{"formula": "aluminum arsenide", "case": "point defect Ge_As, charge state +1, 2 unpaired electrons", "xc": "r2SCAN", "remark": "rough, as its electronic state depends on the k-points", "off-center displacement of Ge [Å]": 0.06}